{"compound": "Ga4PAsSb2", "space_group": "Pmm2", "method": "SevenNet-0 (machine-learned potential)", "ΔH_f [eV/atom]": -0.22}